Crystal  Symmetry  Theory  Remark  Result
Ca5As7P  Cm  PET-OMAD-S+D3(BJ) (machine-learned potential)  -  GH 35.33 GPa; polycrystalline Young's modulus (Hill) 87.22 GPa; maximum zone-centre vibrational frequency of the computational cell 380.1 cm-1; alloy formation enthalpy from the C2/m parent compounds Ca5P8 and Ca5As8 -8.792 meV atom⁻¹; Poisson's ratio (Hill) 0.234; polycrystalline longitudinal sound velocity 4.926 km s⁻¹
Li4ZnN2  R-3m  PET-OMat-S (machine-learned potential)  -  GH 46.10 GPa; polycrystalline Young's modulus (Hill) 112.5 GPa; elastic modulus C11 120.3 GPa; elastic modulus C12 27.38 GPa; elastic modulus C13 27.68 GPa; elastic modulus C33 217.1 GPa
K5AgO2S  P4/mmm  PBEsol  -  GH 12.18 GPa; polycrystalline Young's modulus (Hill) 31.76 GPa; elastic modulus C11 50.16 GPa; elastic modulus C12 7.67 GPa; elastic modulus C13 15.72 GPa
KRb2Cu3AsP  R3m  PET-MAD-S 1.6 (machine-learned potential)  -  GH 12.56 GPa; polycrystalline Young's modulus (Hill) 33.04 GPa; maximum zone-centre vibrational frequency of the computational cell 375.9 cm-1; alloy formation enthalpy from the R-3m parent compounds KRb2Cu3P2 and KRb2Cu3As2 -1.242 meV atom⁻¹; Poisson's ratio (Hill) 0.315; polycrystalline longitudinal sound velocity 3.407 km s⁻¹
Rh2In3  P-3m1  PET-OMat-S (machine-learned potential)  -  GH 42.99 GPa; polycrystalline Young's modulus (Hill) 113.8 GPa; elastic modulus C11 162.4 GPa; elastic modulus C12 79.01 GPa; elastic modulus C13 73.58 GPa; elastic modulus C33 190.1 GPa
La2Lu2S4TeSe  C2  HISS  doubtful: the cell is unstable against strain in DFT  GH 16.21 GPa; polycrystalline Young's modulus (Hill) 44.15 GPa; Poisson's ratio (Hill) 0.362; polycrystalline longitudinal sound velocity 3.803 km s⁻¹; speed of sound (shear waves, polycrystal) 1.769 km s⁻¹; Debye temperature from elastic constants 189.1 K
InAlSb2  P3m1  PET-OMAD-S (machine-learned potential)  -  GH 22.27 GPa; polycrystalline Young's modulus (Hill) 57.53 GPa; elastic modulus C11 76.02 GPa; elastic modulus C12 33.56 GPa; elastic modulus C13 26.32 GPa; elastic modulus C33 90.56 GPa
Ru4Zn2GaGe  P4/mmm  SevenNet-l3i5 (machine-learned potential)  -  GH 45.52 GPa; polycrystalline Young's modulus (Hill) 126.4 GPa; elastic modulus C11 247.3 GPa; elastic modulus C12 146.6 GPa; elastic modulus C13 162.4 GPa; elastic modulus C33 254.6 GPa
Mg2In2S2Se3  P-3m1  PET-OMat-S+D3(BJ) (machine-learned potential)  -  GH 15.26 GPa; polycrystalline Young's modulus (Hill) 40.00 GPa; elastic modulus C11 75.24 GPa; elastic modulus C12 33.96 GPa; elastic modulus C13 15.54 GPa; elastic modulus C33 49.51 GPa
CuCdAlS3  Cm  PBEsol  -  GH 27.20 GPa; polycrystalline Young's modulus (Hill) 73.12 GPa; Poisson's ratio (Hill) 0.344; polycrystalline longitudinal sound velocity 5.264 km s⁻¹; speed of sound (shear waves, polycrystal) 2.566 km s⁻¹
In4Al2As3Sb3  P3m1  PET-OMat-S (machine-learned potential)  -  GH 21.35 GPa; polycrystalline Young's modulus (Hill) 55.26 GPa; elastic modulus C11 71.66 GPa; elastic modulus C12 32.70 GPa; elastic modulus C13 25.95 GPa; elastic modulus C33 90.42 GPa
Sc2In2Y3N7  R3m  PET-OMat-S (machine-learned potential)  -  GH 94.13 GPa; polycrystalline Young's modulus (Hill) 237.0 GPa; elastic modulus C11 314.6 GPa; elastic modulus C12 100.5 GPa; elastic modulus C13 83.82 GPa; elastic modulus C33 310.2 GPa